| crystal | symmetry | method | bulk modulus B [GPa] |
|---|---|---|---|
| Ga6N4PAs | No. 156 | GGA-PBEsol | 124 |
| Mg3Pt2Au | P4/mmm | GGA-PBEsol | 119 |
| TaNb2Sb3 | No. 109 | GGA-PBEsol | 142 |
| MnCr2Te4 | P-1 | GGA-PBEsol | 48 |
| ZnGaAlSe3Te | No. 1 | GGA-PBEsol | 40 |
| HfTi2N | No. 65 | GGA-PBEsol | 157 |
| Ga3AlSb2As2 | No. 6 | PET-OMat-S (machine-learned potential) | 52 |
| Rb2AgBi | No. 63 | PET-OMat-S (machine-learned potential) | 12 |
| PdNi2Al | No. 123 | EAM (force field) | 100 |
| Mo3WSe12 | No. 2 | GGA-PBEsol | 62 |
| RbGeAs | No. 156 | PET-OMat-S (machine-learned potential) | 30 |
| MgPdCuGa | No. 216 | HSE | 110 |